DFT results

crystal; space group; system; functional; remark; result
tetragonal Co2ZrSi2; #139; substitutional lead impurity at the silicon site (Pb_{Si}), 1 in 10; HSE06; -; near-Fermi-level density of states (DOS, window half-width ≈ 0.4 eV) 0.313 states/eV per atom
rhombohedral Ti7C3N4; #166; -; rVV10; -; near-Fermi-level density of states (DOS, window half-width ≈ 0.4 eV) 0.339 states/eV per atom
Ca2IrCuN; P4/mmm; neutral B interstitial, 30-atom cell; r2SCAN; -; near-Fermi-level density of states (DOS, window half-width ≈ 0.4 eV) 0.312 states/eV per atom
tetragonal Nb2Fe (100) surface; #139; 6.2 Å film; r2SCAN; -; specific surface energy 2.54 J/m^2
beta-RbCrCl3 (100) surface; #12; 6.0 Å film; HSE06; not the ground state; calculated band gap 3.12 eV
trigonal Rb2RhF6; #164; substitutional strontium impurity at the rubidium site (Sr_{Rb}), 1 in 6; r2SCAN; -; "calculated max. energy gap near EF 2.309 eV; calculated energy gap between occupied and unoccupied states 0.000 eV"
rhombohedral CdHg3ZnTe5; #160; substitutional selenium impurity at the tellurium site (Se_{Te}) (site 4 of 5), 1 in 20; r2SCAN; -; substitutional energy -0.10 eV
tetragonal magnesium germanium arsenide; #122; substitutional vanadium impurity at the germanium site, 1 in 8; LAK; -; "M_tot per cell 1 μB; highest spin moment of any atom 1.243 μB"
Ge4HfSnO8; P2/m; neutral Ge vacancy (site 1 of 2), 42-atom cell, from the pure elements; r2SCAN; -; E_form 1.63 eV
cubic NaLuRuH6; #216; substitutional hafnium impurity at the lutetium site (Hf_{Lu}), 1 in 4; HSE06; -; "calculated max. energy gap near EF 3.657 eV; calculated energy gap between occupied and unoccupied states 0.000 eV"
orthorhombic Ag2GeS2Te (100) surface; #44; 8.3 Å film; PBEsol; -; electron affinity 4.60 eV
monoclinic Zr2Ta2WC5; #12; -; HSE06; -; near-Fermi-level density of states (DOS, window half-width ≈ 0.2 eV) 0.268 states/eV per atom